| crystal | symmetry | case | theory | remark | result |
|---|---|---|---|---|---|
| Hf2MnPt4V | Cmmm, no. 65 | - | HSE06 hybrid DFT | - | density of states within about 0.2 eV of the Fermi level 0.348 states/eV per atom; spin polarisation near the Fermi level 6.79 %; largest spin moment on one atom 4.393 μB |
| LiMgPdSn-type MnCoNiAl | - | - | HISS | - | density of states within about 0.2 eV of the Fermi level 0.279 states/eV per atom; spin polarisation near the Fermi level -9.55 %; largest spin moment on one atom 3.994 μB |
| ScNbSn | P4/nmm | on the lattice of ScNbGe | r2SCAN+D3(BJ) | - | density of states within about 0.2 eV of the Fermi level 0.878 states/eV per atom |
| Mo<sub>4</sub>N<sub>3</sub> | I4/mmm | using the Nb<sub>4</sub>N<sub>3</sub> cell parameters | DFT (PBEsol) | - | density of states within about 0.2 eV of the Fermi level 0.997 states/eV per atom |
| Mn2Sn2Y | I4/mmm, no. 139 | - | HSE06 hybrid DFT | not the ground state | density of states within about 0.2 eV of the Fermi level 0.258 states/eV per atom; spin polarisation near the Fermi level -25.56 %; largest spin moment on one atom 4.306 μB |
| TaNb<sub>5</sub>C<sub>3</sub> | R3 | - | DFT (PBEsol) | - | density of states within about 0.2 eV of the Fermi level 0.401 states/eV per atom; shear modulus (Hill average) 93.14 GPa; Young's modulus (Hill average) 247.5 GPa; elastic constant C11 439.5 GPa; elastic constant C12 155.3 GPa; elastic constant C13 132.2 GPa |
| BaBiAs | P2<sub>1</sub>/m | - | HSE06 hybrid DFT | doubtful | density of states within about 0.2 eV of the Fermi level 0.284 states/eV per atom |
| LaYPtZn | Amm2 | - | optPBE-vdW | - | density of states within about 0.2 eV of the Fermi level 0.967 states/eV per atom; mean Fermi velocity 2.884 10⁵ m/s |
| Ta<sub>2</sub>Si (ditantalum silicide) | I4/mcm | uniaxial [100] strain of +2.4%, laterally clamped | rSCAN | - | density of states within about 0.2 eV of the Fermi level 0.509 states/eV per atom; energy relative to the unstrained cell 9.564 meV/atom; uniaxial stress, positive in tension 7.934 GPa |
| Hf<sub>2</sub>Zn<sub>3</sub>Ga | Pmm2 | - | r2SCAN+SOC | - | density of states within about 0.2 eV of the Fermi level 0.406 states/eV per atom |
| Ir<sub>2</sub>CuZn | P4mm | uniaxially strained by +1.5% along [100] | HSE06 hybrid DFT | - | density of states within about 0.2 eV of the Fermi level 0.477 states/eV per atom; mean Fermi velocity 4.893 10⁵ m/s; energy relative to the unstrained cell 2.905 meV/atom; uniaxial stress, positive in tension 4.366 GPa |
| PtAg2Cu3 | P2/m | on the lattice of NiAg2Cu3 | r2SCAN meta-GGA | - | density of states within about 0.2 eV of the Fermi level 0.294 states/eV per atom |